Computed values

Formula & Space group & Method & Remark & ΔE$_{mix}$ vs. P2/m Hf$_{2}$ZrTiO$_{8}$ and P2/m Ge$_{2}$ZrTiO$_{8}$ [meV/atom] \\
\hline
HfGeZrTiO8 & Pm & vdW-DF-C09 & doubtful: it includes the strain energy of another functional's geometry & 5.870 \\